According to DFT (LDA), the (100) face of tetragonal NiLaSiN [P4/nmm] (film thickness 3.8 Å) (remark: doubtful: it includes the strain energy of another functional's geometry) has a γ_surf of 1.59 J m⁻².
According to DFT-r2SCAN, the (001) face of orthorhombic Al₂NiLu [Cmcm] (film thickness 13.5 Å) has a γ_surf of 1.97 J m⁻².
According to TM, the (10-11) face of rhombohedral SnPd₄Y₂ [R-3m] (film thickness 7.7 Å) has a DOS within ~0.2 eV of E_F of 0.563 states/eV per atom.
At the SCAN+rVV10 level, the (010) face of monoclinic BiAg₅Te₆ [C2/m] (film thickness 18.6 Å) (remark: doubtful: it includes the strain energy of another functional's geometry) shows a γ_surf of 0.56 J m⁻².
According to DFT-HSE06, the (001) face of monoclinic Al₃Ir₂Ca₂ [C2/m] (film thickness 12.8 Å) has a calculated band gap of 0.00 eV.
According to PBEsol+DMFT, neutral Hf on the vanadium site in trigonal VHf₅C₂N₄ [P3m1] (48-atom simulation cell) has a largest long-lived d-shell local moment in the paramagnetic state of 0.355 μ_B and a largest instantaneous d-shell moment m_inst of 1.810 μ_B.
At the PET-OMAD-S (machine-learned potential) level, monoclinic Sc₄BBrCl₄ [C2/m] shows a Hill shear modulus of 25.10 GPa, a Hill Young's modulus E_H of 59.77 GPa, a ν_H of 0.191, a longitudinal sound speed in the polycrystalline material of 4.445 km/s, an isotropic aggregate V_S of 2.747 km/s and a θ_D^el of 329.1 K.
At the vdW-DF-cx level, the (100) face of orthorhombic LaBaNO [Pca2₁] (film thickness 11.1 Å) shows a CBM depth below vacuum of 0.54 eV.
According to DFT-r2SCAN, hexagonal PtV₃Zr₂ [P6₃/mmc] has a ΔH_f of -0.46 eV/atom.
At the r²SCAN+D3(BJ) level, trigonal WNbHfC₃ [P3m1] shows a DOS within ~0.2 eV of E_F of 0.327 states/eV per atom.
At the DFT-r2SCAN level, the (11-20) face of trigonal AlIn₃N₃P [P3m1] (film thickness 8.9 Å) shows a calculated minimum direct energy gap of 0.408 eV.
At the DFT-r2SCAN level, neutral Al on the Ti site in tetragonal Al₅Ti₂ [I4/mmm] (35-atom host supercell, Ti-rich regime) shows an E_form of -0.29 eV.